1. NbWMo2S8 (P3m1), +1.5% uniaxial strain along [1-100]: rev-vdW-DF2 (remark: doubtful) density of states within about 0.4 eV of the Fermi level 0.186 states/eV per atom
2. BaSrAu10 (P6/mmm): WC density of states within about 0.4 eV of the Fermi level 0.360 states/eV per atom
3. TiV2NbO8 (Cmm2), +1.5% shear strain between [001] and [100]: PBE density of states within about 0.4 eV of the Fermi level 0.376 states/eV per atom, spin polarisation near the Fermi level 93.60 %, largest spin moment on one atom 1.409 μB, energy relative to the unstrained cell 0.797 meV/atom, shear stress 1.518 GPa
4. Sn4GeSi7 (Cm), +2% uniaxial strain along [010]: r2SCAN density of states within about 0.4 eV of the Fermi level 0.084 states/eV per atom, energy relative to the unstrained cell 3.030 meV/atom, uniaxial stress, positive in tension 2.057 GPa